First-principles data

r²SCAN+rVV10 predicts that a surface Cu atom (bonded to 8 Cu, and to Cl of the adsorbate; level with the adsorbate-free surface's top heavy atom; one of 6 alike) beside the adsorbed product of the step WCl5 → WCl4* + Cl* on adsorbate-free Cu (100) facet (adsorbate coverage of 0.99 per nm²) (remark: may be in another magnetic state; the product may have lower forms) has a minimum Cu–Cu bond length of 2.46 angstrom, a d_max(Cu–Cu) of 2.58 angstrom and an interatomic distance of the Cu-Cl bond (substrate to adsorbate) of 2.45 angstrom. r²SCAN+rVV10//rev-vdW-DF2 gives BH2OC(CH3)(CHC(CH3)(O))* → BHOC(CH3)(CHC(CH3)(O))* + H* on Rh(100) (remark: the same calculation in rev-vdW-DF2 missed its lab check; a lower, chelated state may have been missed) a forward activation barrier from the adsorbed reactant of 0.25 eV. r²SCAN+rVV10 on rescaled rev-vdW-DF2 geometries gives one Sc solute atom at a substitutional site 2.0 Å under the FM Ni(111) surface (remark: the same calculation in rev-vdW-DF2 missed its lab check on pure metals) a Sc-on-Ni substitutional formation energy E_form with chemical potentials from the elemental solids (Ni ferromagnetic) of -0.84 eV and a ΔE_seg (this site minus the equivalent site at 4.0 Å depth) of -0.25 eV. DFT (PBEsol) predicts that Mn substituting for Si at the coincidence interface of tetragonal MoSi2(110) with Si-terminated 3C-SiC(111) (one solute atom per 0.71 nm², matched at 4:9 surface cells, rotated by 0.1°, SiC strained by -2% and -2.3%) (remark: the same calculation in r2SCAN missed its lab check; an idealized interface, with no sites tried inside the SiC) has a Rice-Wang ΔW_sep per solute, solute retained on the cleaved MoSi2 surface (< 0 embrittling) of -0.23 eV.